Crystal & Case & Theory & Remark & Result \\
\hline
bare Rh(111) & S atom (bonded to 4 F, and to 2 Rh of the surface) of intact adsorbed SF4, coverage 1.01 per nm² & r2SCAN ΔSCF on r2SCAN+rVV10 geometries & its lab check passed, but had no case like this & binding energy E_b of the sulfur 2p3/2 level with respect to the Fermi energy after calibration to one experimental line 166.80 eV \\
W(110) (clean surface) & S atom (bonded to H and C, and to 2 W of the surface) of intact adsorbed MeSH, 0.88 nm⁻² coverage & RPBE ΔSCF on r2SCAN+rVV10 geometries & its lab check passed, but had no case like this; at best metastable, as a reacted form is lower & binding energy E_b of the sulfur 2p3/2 level with respect to the Fermi energy after calibration to one experimental line 164.19 eV \\
Ru(0001) (clean surface) & S atom (in F3S; bonded to 3 F, and to 2 Ru of the surface) of reacted SF4 (split into F3S (on Ru) and F (on Ru)), 0.99 nm⁻² coverage & RPBE ΔSCF on r2SCAN+rVV10 geometries & its lab check passed, but had no case like this; other products may be lower & binding energy E_b of the sulfur 2p3/2 level with respect to the Fermi energy after calibration to one experimental line 165.93 eV \\
Ir(111)-(2×2) with 0.25 ML of O in fcc sites & S atom (bonded to 2 H, and to Ir of the surface) of intact adsorbed H2S, 0.98 nm⁻² coverage & RPBE ΔSCF on r2SCAN+rVV10 geometries & - & binding energy E_b of the sulfur 2p3/2 level with respect to the Fermi energy after calibration to one experimental line 163.84 eV \\
chlorine-passivated Si(100)-2×1 surface with a single Cl on every dimer atom & S atom (bonded to 2 Si of the surface) of adsorbed atomic S, 0.85 nm⁻² coverage & PBEsol ΔSCF on r2SCAN+rVV10 geometries & its lab check passed, but had no case like this; a bond of the surface opens & sulfur 2p3/2 ionisation energy referred to the adsorbate-free surface's vacuum level after calibration against a single measured line 167.43 eV \\
amorphous Al2O3 with a surface OH density of 7.2 nm⁻² & S atom (bonded to O and Al of the surface; accepting an H bond from O) of reacted atomic S (turned into HOS (with OH from the slab, on Al)), 0.90 nm⁻² coverage & PBEsol ΔSCF on r2SCAN+rVV10 geometries & its lab check passed, but had no case like this; one small patch, and a learned potential made the glass; the surface is metastable, as it has a lower form; other products may be lower; less sure, as electrons probably drifted into a level that the hole pulls down & sulfur 2p3/2 ionisation energy referred to the adsorbate-free surface's vacuum level after calibration against a single measured line 168.40 eV \\
zinc-blende ZnS(110), with one H2S for each top Zn, a third of them split into SH and H & surface S atom (bonded to Zn, and to Mo of the adsorbate; accepting 2 H bonds from S; 0.2 Å below the adsorbate-free surface's top heavy atom) beside the adsorbed product of the step S-H* + MoO2Cl2 → S-MoO2Cl* + HCl, 0.82 nm⁻² coverage & HSE06 ΔSCF on r2SCAN+rVV10 geometries & its lab check passed, but had no case like this; the surface is metastable, as it has a lower form; the product may have lower forms & sulfur 2p3/2 ionisation energy referred to the adsorbate-free surface's vacuum level after calibration against a single measured line 166.68 eV; S 2p3/2 chemical shift referenced to the substrate's own S 2p3/2 line 0.32 eV \\
pristine RuAl(110) & S atom (in OS; bonded to O, and to 2 Ru of the surface) of reacted SOCl2 (split into OS (on Al and Ru) and 2 × Cl (on Al and Ru)), 1.00 nm⁻² coverage & PBEsol ΔSCF on r2SCAN+rVV10 geometries & its lab check passed, but had no case like this; other products may be lower & binding energy E_b of the sulfur 2p3/2 level with respect to the Fermi energy after calibration to one experimental line 163.11 eV \\
α-cristobalite SiO2(101) with 4.9 single silanols per nm² & S atom (in C2H5S; bonded to C, and to Si of the surface; accepting an H bond from O) of the adsorbed product of the step OH* + EtSH → SEt* + H2O, coverage 0.61 per nm² & PBEsol ΔSCF on r2SCAN+rVV10 geometries & its lab check passed, but had no case like this; the product may have lower forms & sulfur 2p3/2 ionisation energy referred to the adsorbate-free surface's vacuum level after calibration against a single measured line 168.55 eV \\
bare Al(111) & S atom (bonded to H and C, and to Al of the surface) of intact adsorbed EtSH, coverage 0.91 per nm² & PBEsol ΔSCF on r2SCAN+rVV10 geometries & its lab check passed, but had no case like this & binding energy E_b of the sulfur 2p3/2 level with respect to the Fermi energy after calibration to one experimental line 163.84 eV \\
pristine TiN(100) & S atom (bonded to 3 O and C) of intact adsorbed MeSO3H, 0.86 nm⁻² coverage & r2SCAN ΔSCF on r2SCAN+rVV10 geometries & its lab check passed, but had no case like this; at best metastable, as a reacted form is lower & binding energy E_b of the sulfur 2p3/2 level with respect to the Fermi energy after calibration to one experimental line 169.85 eV \\
bare monoclinic HfO2(-111) & S atom (bonded to H and C, and to Hf of the surface; donating an H bond to O) of intact adsorbed EtSH, coverage 0.76 per nm² & PBEsol ΔSCF on r2SCAN+rVV10 geometries & its lab check passed, but had no case like this; at best metastable, as a reacted form is lower & sulfur 2p3/2 ionisation energy referred to the adsorbate-free surface's vacuum level after calibration against a single measured line 168.39 eV \\
bare Cu(111) & S atom (in C2H5S; bonded to C, and to 2 Cu of the surface) of the adsorbed product of the step EtSH → SEt* + H* (EtSH dissociates at a bond to H), coverage 1.14 per nm² & RPBE ΔSCF on r2SCAN+rVV10 geometries & its lab check passed, but had no case like this; the product may have lower forms & binding energy E_b of the sulfur 2p3/2 level with respect to the Fermi energy after calibration to one experimental line 161.73 eV \\
Si(001)–SiO2 interface & added S atom (bonded to 1 H at 1.34 Å and 1 Si at 2.12 Å with an angle of 100°; 0.7 Å into the amorphous SiO2 from the interface) at a Si dangling bond (backed by three Si, a model of the Pb1 centre) with added SH (charge 0; 0.4 Å into the amorphous SiO2 from the interface) in a stack & PBEsol ΔSCF on HSE06 geometries & atoms' shifts narrowly missed their lab check; one small model of the interface & S 2p3/2 peak position in binding energy (zero at the Si VBM, one-point experimental calibration) 162.15 eV \\
bare NiSi(010), in the setting Pnma, whose b is the shortest axis & S atom (in C2H5S; bonded to C, and to 2 Si of the surface) of reacted EtSH (split into C2H5S (on Si) and H (on Si)), coverage 0.89 per nm² & r2SCAN ΔSCF on r2SCAN+rVV10 geometries & its lab check passed, but had no case like this; the thin slab distorts; the surface is metastable, as it has a lower form; other products may be lower & binding energy E_b of the sulfur 2p3/2 level with respect to the Fermi energy after calibration to one experimental line 162.79 eV \\
hydroxylated monoclinic ZrO2(-111) surface (4.5 bridging OH/nm²) & S atom (in CH3O3S; bonded to 3 O and C) of reacted MeSO3H (split into CH3O3S (on Zr) and H (on O)), 0.75 nm⁻² coverage & HSE06 ΔSCF on r2SCAN+rVV10 geometries & its lab check passed, but had no case like this; other products may be lower & sulfur 2p3/2 ionisation energy referred to the adsorbate-free surface's vacuum level after calibration against a single measured line 173.79 eV \\